Simulation summary

Q: What does rev-vdW-DF2 give for CH3CH2CH2CH3 adsorbed on Si-terminated TiSi(210) (axes b < c < a)?
A: The ΔZPE of adsorption is 0.01 eV, the net Bader charge of the adsorbate is -0.07 e, the change in work function due to adsorption of one adsorbate per 0.97 nm² is -0.45 eV and the maximum harmonic vibrational wavenumber of the adsorbate is 3012 cm^-1.

Q: What does r2SCAN+rVV10 give for a free-standing (001) film of 6 cation layers cut from polar orthorhombic (Pca21) ZrO2 (polar axis c, 1×2 cell, with 2 × (OH⁻ added on the positive face and H⁺ added on the negative face), doped with 1 Si for Zr per 53 Å² cell, dopants in the outermost cation layer at the polarization's positive face) (remark: not checked against measurements)?
A: The solution energy with α-cristobalite consumed and monoclinic ZrO2 released is 0.035 eV per Si.

Task: estimate the r2SCAN+rVV10 result for a freestanding (011)-oriented monoclinic ZrO2 (P21/c) thin film with a thickness of 16 cation layers (bare) (remark: not checked against measurements).
Answer: tensile surface stress along the 5.13 Å in-plane lattice vector (compression negative) -1.33 N/m, surface stress σs perpendicular to the 5.13 Å cell vector (negative if compressive) 2.07 N/m and unsigned shear surface stress along the cell's 5.13 Å side 0.20 N/m

Q: What does RPBE-D3//r2SCAN+rVV10 give for MeSO3H adsorbed on amorphous SiO2 with 4.1 F per nm² (coverage 0.69 per nm², intact) (remark: not checked against measurements; one small patch, and a learned potential made the glass; the surface is metastable, as it has a lower form)?
A: The adsorption energy, negative when adsorption is favourable is -0.61 eV.

Q: What does r2SCAN give for an O atom (bonded to 2 Ga and 1 Zn; 2.72 Å from the defect) at interstitial H (charge -1; as H on metal; nearest metals Zn at 1.6 Å, Zn at 1.8 Å, Ga at 2.8 Å, Ga at 2.9 Å and Ga at 3.1 Å) in amorphous Ga-Zn oxide (Ga:Zn = 1:2) (remark: such values missed their lab check; a learned potential made the glass; usually not the lowest form at this charge)?
A: The C_Q (e²qQ/h) of ¹⁷O is 5.16 MHz and the quadrupolar asymmetry is 0.64.

Task: estimate the r2SCAN-D4//ωB97X-D3(BJ) result for dissociative ionization of gaseous Si(CF3)3 by electron impact to give Si(CF3)2 + CF3⁺ + 2 e⁻ (remark: not checked against measurements).
Answer: 0 K thermochemical limit for the reaction 11.58 eV

Task: estimate the rev-vdW-DF2//r2SCAN+rVV10 result for the reaction SiH2Cl2(g) → SiH2Cl* + Cl* (dissociative adsorption; the two halves go to facing atoms of two dimer rows) at whichever two nearby dimer atoms give the lowest path (bare Si and bare Si) on clean Si(001)-2×1, strained by +3.0% in its plane (2.51 nm² cell) (remark: not checked against measurements; a bare dimer is flat rather than buckled in some state; on this stretched face a flat dimer may be lower).
Answer: reaction energy ΔE, separated reactants → product -1.92 eV and ΔE_rxn from the separated reactants to the product, at the most favourable site found -2.27 eV

Task: estimate the B2GP-PLYP-D3(BJ)//ωB97X-D3(BJ) result for the gas-phase ion-pair formation e⁻ + Ru(C6H6)(chd) → Ru(C6H6)⁻ + chd⁺ + e⁻ (chd: 1,3-cyclohexadiene) (remark: not checked against measurements).
Answer: 0 K thermochemical limit for the reaction 11.55 eV

Q: What does LAK give for Pt2Al3 in No. 164 (remark: not checked against measurements)?
A: The resistivity–mean free path product for transport along a, constant-λ approximation is 14.4 ×10⁻¹⁶ Ω m², the c-axis ρ₀λ figure of merit in the constant-mean-free-path approximation is 29.2 ×10⁻¹⁶ Ω m² and the directionally averaged resistivity–mean free path product, constant-λ approximation is 17.3 ×10⁻¹⁶ Ω m².

Q: What does r2SCAN give for an H atom (neighbours In at 1.83 Å (which has 5 O), In at 2.16 Å (5 O); nearest O at 2.43 and 2.79 Å) at an O vacancy holding one H (charge +1; as H on metal; the missing O was bonded to 3 In; nearest metals In at 2.0 Å, In at 2.5 Å, Zn at 2.8 Å, In at 2.9 Å and In at 3.3 Å) in amorphous 4:2:3 indium-gallium-zinc oxide (remark: such values missed their lab check, which had only other elements; a learned potential made the glass)?
A: The ²H QCC (C_Q) is 0.053 MHz and the quadrupolar asymmetry is 0.17.

Q: What does r2SCAN+rVV10//rev-vdW-DF2 give for the formation of RuO* and chd* from RuO(chd)* on the Ru(0001) facet (chd: 1,3-cyclohexadiene) (remark: the same calculation in rev-vdW-DF2 missed its lab check; the barrier may be far too high, as the path may not begin at the reactant's lowest pose; only an estimate, as no saddle converged)?
A: The forward barrier Ea,fwd, referenced to the adsorbed reactant is 1.70 eV.

Q: What does HSE06 on r2SCAN geometries give for an In atom (bonded to 5 O; to 6 O without the defect; 2.64 Å from the defect) at interstitial H (charge -1; as a hydroxyl; nearest metals In at 2.6 Å, In at 2.6 Å, In at 2.7 Å, Ga at 2.8 Å and Ga at 2.9 Å) in a-In-Ga-O (cation ratio In:Ga = 3:1) (remark: such values missed their lab check, which had only other elements; a learned potential made the glass; it may ionize in a larger cell; metals trap two of the electrons, and in HSE06 such forms are almost never as stable as charge +1)?
A: The QCC C_Q for In-115 is 128 MHz.

Q: What does RPBE give for a single Nb adatom on the mixed Nb/Si-terminated C40-NbSi2(11-20) surface (ideal cut, lowest-energy termination) (remark: the same calculation in r2SCAN missed its lab check on pure metals' adatoms; a lower path may exist; this ideal face wouldn't be stable in equilibrium)?
A: The barrier height for migration crosswise to [001] is 2.21 eV, the diffusion activation energy normal to [001], including the defect formation energy, for the stoichiometric crystal at 300 °C is 3.45 eV and the ΔE_mig (⊥ [001], relative to lowest metastable state on path) is 1.51 eV.

Q: What does r2SCAN-D4//ωB97X-D3(BJ) give for the gas-phase ion-pair formation e⁻ + GeCl(OMe) → GeCl⁺ + OCH3⁻ + e⁻ (remark: not checked against measurements)?
A: The 0 K thermochemical limit for the reaction is 9.86 eV.

Q: What does scalar-relativistic MP2 give for an isolated pair of neutral Rb and Pb atoms (lowest electronic state found, classical scattering by the repulsive part of the potential, by centre-of-mass energy) (remark: not checked against measurements)?
A: The diffusion cross section at 100 eV is 5.76 Å², the diffusion cross section at 300 eV is 3.59 Å², the diffusion cross section at 1000 eV is 2.02 Å² and the diffusion cross section at 3000 eV is 1.10 Å².

Task: estimate the PBE0-D3(BJ)//ωB97X-D3(BJ) result for the dissociative attachment of a free electron to SbClBr2 (gas phase, products SbBr2⁻ and Cl) (remark: not checked against measurements; a ground state's spin is unsure).
Answer: 0 K thermochemical limit for the reaction 1.31 eV